1. trigonal SnSeTe [P-3m1, No. 164]: rVV10 lattice constant a 4.246 Å, lattice constant c 11.25 Å, density 6.153 g/cm³, mean distance to the nearest neighbour 2.985 Å, shortest distance from Se to its first shell of neighbours 2.921 Å, longest distance from Se to its first shell of neighbours 3.309 Å
2. tetragonal MgInZr8Cu2 [I4/mmm, No. 139]: DFT (PBEsol) volume 20.3 Å³ per atom